Within PBEsol ΔSCF on r2SCAN+rVV10 geometries, a C atom (bonded to 3 H and Al; one of 2 alike) of intact adsorbed AlMe3 on bare TiO2 anatase (101) surface (areal coverage of 0.86 per square nanometer) (remark: not checked against measurements) is found to have a core-level C 1s binding-energy shift (relative to C bonded to 3 H and Al in gaseous AlMe3) of -1.44 eV.

Within r2SCAN ΔSCF on r2SCAN+rVV10 geometries, a C atom (in C5H2F6O2; bonded to H and 2 C) of reacted hexafluoroacetylacetone (enol) (turned into C5H3F6O3 (with OH from the slab, on Ge)) on Ge(100)-(2×1), with one OH and one H on each dimer, and every OH on the same side of the row (coverage 0.78 per nm²) (remark: not checked against measurements; other products may be lower) is found to have a core-level C 1s binding-energy shift (relative to C bonded to H and 2 C in gaseous Hhfac) of -2.31 eV, an initial-state part of the C 1s shift (relative to C bonded to H and 2 C in gaseous Hhfac) of -0.87 eV and a final-state (screening) part of the C 1s shift (relative to C bonded to H and 2 C in gaseous Hhfac) of -1.44 eV.

A C atom (in C4H9O; bonded to O and 3 C) of reacted tBuOH (split into C4H9O (on Hf) and H (on O)) on bare (-111) surface of monoclinic HfO2 (areal coverage of 0.76 per square nanometer) was studied in HSE06 ΔSCF on r2SCAN+rVV10 geometries (remark: not checked against measurements; other products may be lower), where its core-level C 1s binding-energy shift (relative to C bonded to O and 3 C in gaseous tBuOH) equals -0.75 eV.

A C atom (in C12H29N3Ta; bonded to 2 H, N and C; one of 4 alike) of the adsorbed product of the step N-H* + Ta(NtBu)(NEt2)3 → N-Ta(NtBu)(NEt2)2* + HNEt2 on β-Si3N4(0001) termination carrying 6.0 NH2 + 6.0 NH per nm² (areal coverage of 0.67 per square nanometer) was studied in r2SCAN ΔSCF on r2SCAN+rVV10 geometries (remark: not checked against measurements; the product may have lower forms), where its core-level C 1s binding-energy shift (relative to C bonded to 2 H, N and C in gaseous Ta(NtBu)(NEt2)3, a mean over 6 such atoms) equals -0.82 eV, its initial-state part of the C 1s shift (relative to C bonded to 2 H, N and C in gaseous Ta(NtBu)(NEt2)3, a mean over 6 such atoms) equals -0.10 eV and its final-state (screening) part of the C 1s shift (relative to C bonded to 2 H, N and C in gaseous Ta(NtBu)(NEt2)3, a mean over 6 such atoms) equals -0.72 eV.